Calculated properties

Compound & Space group & Method & Result & expt. \\
\hline
cubic CaYAgZn & F$\bar{4}$3m & r2SCAN & phonon-limited resistivity at 300 K 21.0 μΩ cm & - \\
Cu2Se & Pn-3m & PBEsol & calculated band gap 1.65 eV & Cu2Se (α, Fm-3m): band gap 1.25 eV \\